Simulation summary

We ran r2SCAN+rVV10//rev-vdW-DF2 on the reaction SiH3N(CH3)2* → N(CH3)2* + SiH3* on Si-terminated CoSi2(111) precovered with 4.0 (Cp) per nm² (1.49 nm² of surface per periodic cell) (remark: the same calculation in rev-vdW-DF2 missed its lab check on clean surfaces' barriers; an adsorbed state may be short-lived; the layer has a lower arrangement that the search missed; the barrier may be too high, as the path starts above the reactants' lowest state; the barrier may be too low, as DFT didn't follow the whole path) and found that its forward barrier Ea,fwd, referenced to the adsorbed reactant is 2.31 eV. We ran r2SCAN+rVV10//rev-vdW-DF2 on the elementary step SiH2I2* → SiHI2* + H* on the Si termination of NiSi2(111) at 8.7 nm⁻² Cl precoverage (1.15 nm² of surface per periodic cell) (remark: the same calculation in rev-vdW-DF2 missed its lab check on clean surfaces' barriers; the surface itself rearranges; the layer rearranges into a higher form than its reference, and a lower one may exist) and found that its forward barrier Ea,fwd, referenced to the adsorbed reactant is 2.27 eV, its apparent activation energy relative to the gas-phase reactant is 1.89 eV and its transition-state energy relative to that on the clean surface, both referenced to the gas phase is 1.66 eV. When the dissociation of adsorbed cyclo[C(CH3)(SiI3)CHCHCHCH] into adsorbed cyclo[C(CH3)(SiI2)CHCHCHCH] and adsorbed I on the Si-terminated (210) surface of HfSi (cell axes ordered b < c < a) is calculated with rev-vdW-DF2 (remark: this method missed its lab check; an adsorbate has partly split; the barrier may be too low, as DFT didn't follow the whole path; it probably has a faster way to split), the forward barrier Ea,fwd, referenced to the adsorbed reactant is 0.02 eV. We ran RPBE//rev-vdW-DF2 on the surface step CHCHCHC* → CHCHC* + CH* on molybdenum/silicon-terminated tetragonal MoSi2(110) and found that its forward barrier Ea,fwd, referenced to the adsorbed reactant is 1.44 eV. We ran RPBE//rev-vdW-DF2 on the reaction Ni(CH3CH(CH2)CH3)Cl* → NiCl* + CH3CH(CH2)CH3* on Al-terminated NiAl(100) (remark: the saddle has no imaginary mode on a rigid slab) and found that its forward barrier Ea,fwd, referenced to the adsorbed reactant is 0.39 eV. We ran RPBE//rev-vdW-DF2 on the reaction Ru(dmbd)(CO)3* → Ru(CH3C(CH)C(CH2)CH3)(CO)3* + H* on Ru(0001) precovered with 3.8 CO per nm² (1.59 nm² cell, dmbd: 2,3-dimethylbutadiene) (remark: a ligand is bound by another atom than usual; an adsorbed state may be short-lived) and found that its forward barrier Ea,fwd, referenced to the adsorbed reactant is 0.41 eV. When bromine transfer to the surface (SiBr2* → SiBr* + Br*) on Si-terminated NbSi2(10-12) with an initial Si adatom density of 15.6 nm⁻² (1.53 nm² of surface per periodic cell) is calculated with optB88-vdW//rev-vdW-DF2 (remark: the same calculation in rev-vdW-DF2 missed its lab check on clean surfaces' barriers; the surface itself rearranges; an adsorbed state may be short-lived; the layer has a lower arrangement that the search missed; the layer is metastable), the forward barrier Ea,fwd, referenced to the adsorbed reactant is 0.06 eV. We ran RPBE//rev-vdW-DF2 on the Si3H8* → SiH3SiH2SiH2* + H* step on CsCl-type RuSi(110) with Ru/Si termination and a PF3 precoverage of 3.1 nm⁻² (0.97 nm² of surface per periodic cell) (remark: an adsorbate has partly split; it may split as it lands) and found that its forward barrier Ea,fwd, referenced to the adsorbed reactant is 0.34 eV. We ran rev-vdW-DF2 on the dissociation of adsorbed HCOOH into adsorbed COOH and H on Mo(321) with 2.4 preadsorbed Cp ligands per nm² (1.67 nm² of surface per periodic cell) (remark: this method missed its lab check on clean surfaces' barriers; the layer has a lower arrangement that the search missed; the barrier may be far too high, as the path may not begin at the reactant's lowest pose) and found that its forward barrier Ea,fwd, referenced to the adsorbed reactant is 0.64 eV and its reverse barrier referenced to the products adsorbed separately is 0.97 eV. When the reaction ScCp3* → Sc(cyclo[CCHCHCHCH])Cp2* + H* on Sc/Si-terminated ScSi(010) (axes c < a < b) is calculated with optB88-vdW//rev-vdW-DF2 (remark: the same calculation in rev-vdW-DF2 missed its lab check; an adsorbate's ring lies on the surface, and has nearly left its metal), the forward barrier Ea,fwd, referenced to the adsorbed reactant is 0.41 eV. When the reaction RhCl(PF3)2* → Rh(PF3)2* + Cl* on Rh(211) precovered with 7.3 CO per nm² (1.78 nm² cell) is calculated with optB88-vdW//rev-vdW-DF2 (remark: the same calculation in rev-vdW-DF2 missed its lab check on clean surfaces' barriers; it may split as it lands), the forward barrier Ea,fwd, referenced to the adsorbed reactant is 0.12 eV. When Hf(HBr)NBr2* → HfNBr2* + HBr* on Hf/N-terminated HfN(100) is calculated with optB88-vdW//rev-vdW-DF2 (remark: the same calculation in rev-vdW-DF2 missed its lab check; freeing the products takes more than this barrier; a reactant or product has no intact minimum), the forward barrier Ea,fwd, referenced to the adsorbed reactant is 0.03 eV. We ran r2SCAN+rVV10//rev-vdW-DF2 on the reaction CH3C(CH3)NCHCH* → CH3C(CH3)N* + C2H2* on Al-terminated Ni2Al3(10-11) (remark: the same calculation in rev-vdW-DF2 missed its lab check) and found that its forward barrier Ea,fwd, referenced to the adsorbed reactant is 0.84 eV. We ran r2SCAN+rVV10//rev-vdW-DF2 on the reaction CH3CH(CH3)NCHCH3* → CH3CH(CH3)NCCH3* + H* on Al/Cu-terminated θ-CuAl2(101) (remark: the same calculation in rev-vdW-DF2 missed its lab check) and found that its forward barrier Ea,fwd, referenced to the adsorbed reactant is 0.74 eV and its apparent activation energy relative to the gas-phase reactant is -0.68 eV. When the reaction HCOOH* → COOH* + H* on Ir(211) precovered with 1.6 acac per nm² (1.82 nm² cell, acac: acetylacetonate) is calculated with optB88-vdW//rev-vdW-DF2 (remark: the same calculation in rev-vdW-DF2 missed its lab check on clean surfaces' barriers; the layer rearranges into a lower form than its reference; the layer has a lower arrangement that the search missed; counts from the reactant's rearranged layer; the top may be too high, as its layer is in a higher form than the reactant's; the search may have missed a lower arrangement of the layer), the forward barrier Ea,fwd, referenced to the adsorbed reactant is 0.32 eV. We ran RPBE//rev-vdW-DF2 on the reaction N(CH3)2* → CH3N* + CH3* on Al-terminated D0₂₃-ZrAl3(110) and found that its forward barrier Ea,fwd, referenced to the adsorbed reactant is 2.15 eV. We ran r2SCAN+rVV10//rev-vdW-DF2 on the reaction Co(acac)3* → Co(CH3C(O)CHC(CH2)O)(acac)2* + H* on Co/Si-terminated CoSi(100) precovered with 3.8 I per nm² (1.56 nm² cell, acac: acetylacetonate) (remark: the same calculation in rev-vdW-DF2 missed its lab check on clean surfaces' barriers; the search may have missed a lower arrangement of the layer; the slab's lower magnetic state isn't used) and found that its forward barrier Ea,fwd, referenced to the adsorbed reactant is 1.18 eV and its transition-state energy relative to that on the clean surface, both referenced to the gas phase is 1.34 eV. When the reaction Al(CH3)(Cp)* → Al(Cp)* + CH3* on Al/Cu-terminated η2-CuAl(001) (axes b < c < a) is calculated with RPBE//rev-vdW-DF2, the forward barrier Ea,fwd, referenced to the adsorbed reactant is 0.10 eV. We ran r2SCAN+rVV10//rev-vdW-DF2 on the splitting of surface-bound SiH4 into surface-bound SiH3 and one hydrogen adatom on the Si termination of C54-TiSi2(111) precovered with CH3 at an areal density of 10.3 nm⁻² (1.36 nm² of surface per periodic cell) (remark: the same calculation in rev-vdW-DF2 missed its lab check on clean surfaces' barriers; the surface itself rearranges; the layer has a lower arrangement that the search missed; may include a further rebuilding of the surface) and found that its forward barrier Ea,fwd, referenced to the adsorbed reactant is 0.76 eV. We ran rev-vdW-DF2 on the reaction SiH3N(CH3)2* → N(CH3)2* + SiH3* on Ni-terminated δ-Ni2Si(100) (axes b < a < c) precovered with 13.4 Si per nm² (1.05 nm² of surface per periodic cell) (remark: this method missed its lab check on clean surfaces' barriers; the surface itself rearranges) and found that its forward barrier Ea,fwd, referenced to the adsorbed reactant is 0.52 eV and its apparent activation energy relative to the gas-phase reactant is -0.48 eV. We ran rev-vdW-DF2 on the reaction Sc(N(CH3)2)3* → Sc(CH3NCH2)(N(CH3)2)2* + H* on Al/Sc-terminated Al3Sc(111) precovered with 10.3 H per nm² (2.03 nm² of surface per periodic cell) (remark: this method missed its lab check on clean surfaces' barriers; the surface itself rearranges) and found that its forward barrier Ea,fwd, referenced to the adsorbed reactant is 1.09 eV. We ran optB88-vdW//rev-vdW-DF2 on the reaction SiI3N(C(CH3)(NCH(CH3)2))(CH(CH3)2)* → SiI2N(C(CH3)(NCH(CH3)2))(CH(CH3)2)* + I* on Ni/Si-terminated NiSi(010) (axes b < a < c) (remark: the same calculation in rev-vdW-DF2 missed its lab check; the surface itself rearranges; a lower, chelated state may have been missed) and found that its forward barrier Ea,fwd, referenced to the adsorbed reactant is 0.30 eV. We ran rev-vdW-DF2 on the transfer of one chlorine atom from AlCl2* to the surface, leaving AlCl*, on P-modified CoAl(110) (Al/Co-terminated, 5.5 preadsorbed P/nm²) (0.91 nm² of surface per periodic cell) (remark: this method missed its lab check on clean surfaces' barriers; the program warned about an electronic state; the saddle has no imaginary mode on a rigid slab; the surface itself rearranges) and found that its forward barrier Ea,fwd, referenced to the adsorbed reactant is 1.00 eV. When SiCl4* dissociation to SiCl3* + Cl* on the Si-terminated (011) surface of MnP-type RhSi, axes ordered b < a < c, with a precoverage of 12.6 Si per nm² (1.58 nm² of surface per periodic cell) is calculated with r2SCAN+rVV10//rev-vdW-DF2 (remark: the same calculation in rev-vdW-DF2 missed its lab check on clean surfaces' barriers; the search may have missed a lower arrangement of the layer; the saddle is mainly another motion than the bond's breaking), the forward barrier Ea,fwd, referenced to the adsorbed reactant is 0.56 eV and the apparent activation energy relative to the gas-phase reactant is 0.11 eV. When the reaction Mo(PF3)2* → Mo(PF3)* + PF3* on Si-terminated Mo5Si3(110) is calculated with optB88-vdW//rev-vdW-DF2 (remark: the same calculation in rev-vdW-DF2 missed its lab check; an earlier saddle may be higher), the forward barrier Ea,fwd, referenced to the adsorbed reactant is 1.73 eV. When the reaction Ru(Me-amd)2(CO)2* → Ru(CH3NC(CH3)NCH2)(Me-amd)(CO)2* + H* on Al-terminated RuAl(100) precovered with 4.3 C2H5 per nm² (1.61 nm² cell, Me-amd: N,N'-dimethylacetamidinate) is calculated with RPBE//rev-vdW-DF2 (remark: the reactant is unbound in this method, so this means little), the forward barrier Ea,fwd, referenced to the adsorbed reactant is 3.67 eV. When the HCl(a) → Cl(a) + H(a) dissociation step on the Si/Ti-terminated Ti5Si3(0001) facet is calculated with rev-vdW-DF2 (remark: this method missed its lab check; the program warned about an electronic state; the saddle is mainly another motion than the bond's breaking), the forward barrier Ea,fwd, referenced to the adsorbed reactant is 0.01 eV and the apparent activation energy relative to the gas-phase reactant is -0.47 eV. When the reaction SiH3CH3* → SiH2CH3* + H* on Si-terminated IrSi(011) (axes b < a < c) precovered with 8.9 CH3 per nm² (1.57 nm² of surface per periodic cell) is calculated with rev-vdW-DF2 (remark: this method missed its lab check on clean surfaces' barriers; the layer rearranges into a lower form than its reference; the layer has a lower arrangement that the search missed; counts from the reactant's rearranged layer; the top may be too high, as its layer is in a higher form than the reactant's), the forward barrier Ea,fwd, referenced to the adsorbed reactant is 2.06 eV. We ran r2SCAN+rVV10//rev-vdW-DF2 on the reaction Ta(NH3)Cp(CO)* → Ta(NH3)(Cp)* + CO* on N-terminated ε-TaN(10-11) (remark: the same calculation in rev-vdW-DF2 missed its lab check) and found that its forward barrier Ea,fwd, referenced to the adsorbed reactant is 0.87 eV. We ran rev-vdW-DF2 on the surface step SiH3N(CH3)2* → N(CH3)2* + SiH3* on Si-terminated tetragonal WSi2(112) with a preadsorbed Br coverage of 6.4 nm⁻² (1.24 nm² of surface per periodic cell) (remark: this method missed its lab check on clean surfaces' barriers; the surface itself rearranges; the layer has a lower arrangement that the search missed) and found that its forward barrier Ea,fwd, referenced to the adsorbed reactant is 1.77 eV.